Computed values

With r²SCAN, we obtain for Sc2CH2 (P-3m1) ((0001) in-plane biaxial strain of +0.5%) an electronic DOS in a window of about ±0.2 eV centered on the Fermi energy of 0.115 states/eV per atom, an E(ε) − E(0) of 0.500 meV per atom and a mean biaxial stress (tension positive) of 1.449 GPa.
Calculations on MgNbOsGa (F-43m) with r²SCAN yield an average volume per atom of 15.4 Å³ per atom.